{"formula": "monoclinic NaZrAsO₅", "sg": "C2/c, #15", "xc": "HSE06", "CBM effective mass [m_0]": 0.56}
{"formula": "trigonal Hf₂TiSiC₄", "sg": "P3m1, #156", "xc": "HSE06", "CBM effective mass [m_0]": 0.53}
{"formula": "rhombohedral PbB₂SiO₆", "sg": "R3̄, #148", "xc": "LDA", "CBM effective mass [m_0]": 1.31}
{"formula": "Ag2Ga2STe3", "sg": "C2", "xc": "PBEsol", "CBM effective mass [m_0]": 0.06}
{"formula": "CsGaPH", "sg": "P3m1", "xc": "r2SCAN", "CBM effective mass [m_0]": 0.17}
{"formula": "tetragonal Li₂Ag₂TiS₄", "sg": "I4̄2m, #121", "xc": "SG4", "remark": "doubtful", "CBM effective mass [m_0]": 0.75}
{"formula": "monoclinic MgCdZnTe₂Se", "sg": "C2, #5", "xc": "PBEsol", "CBM effective mass [m_0]": 0.10}
{"formula": "rhombohedral ZnHfN₂", "sg": "R3̄m, #166", "xc": "PBEsol", "remark": "doubtful", "CBM effective mass [m_0]": 0.48}
{"formula": "triclinic Mg₂Cd₂Se₃S", "sg": "P1, #1", "xc": "SCAN+rVV10", "CBM effective mass [m_0]": 0.17}
{"formula": "hexagonal ordered Na₀.₅Li₀.₅S", "sg": "P6̄m2, #187", "xc": "r2SCAN", "CBM effective mass [m_0]": 0.31}
{"formula": "monoclinic CaMg₃O₂S₂", "sg": "C2, #5", "xc": "r²SCAN+rVV10", "CBM effective mass [m_0]": 0.31}
{"formula": "orthorhombic Fr₂SeS₂", "sg": "Cmc2₁, #36", "xc": "r2SCAN", "CBM effective mass [m_0]": 0.62}
{"formula": "Cd2HgSeTe2", "sg": "Cm", "xc": "MN15-L", "CBM effective mass [m_0]": 0.05}
{"formula": "orthorhombic In₅P₃S₃", "sg": "Pmm2, #25", "xc": "r2SCAN", "CBM effective mass [m_0]": 0.15}
{"formula": "tetragonal LuTeCl", "sg": "P4/nmm, #129", "xc": "r2SCAN", "CBM effective mass [m_0]": 0.38}
{"formula": "monoclinic Hg₂Zn₂Se₃Te", "sg": "C2, #5", "xc": "HSE06", "CBM effective mass [m_0]": 0.07}